Computed values

HSE06 on r²SCAN+rVV10 geometries predicts that polar orthorhombic (Pca21) HfO2 with Sr on 6.25% of the cation sites and compensating vacancies on 3.12% of the O sites, with the dopants filling adjacent cation planes in turn, normal to the polar phase's c axis (stress-free, Hf30Sr2O62 cell, lowest unconstrained path found for polarization reversal in 32 formula units) (remark: not checked against measurements) has a switching barrier of 51.7 meV per formula unit. HSE06 on r²SCAN+rVV10 geometries gives wurtzite ZnS with 16.7% Cd on the cation sublattice (stress-free, one quasi-random Zn40Cd8S48 cell, uniform polarization reversal through the layered hexagonal structure) (remark: not checked against measurements) a switching barrier of 312.4 meV per formula unit.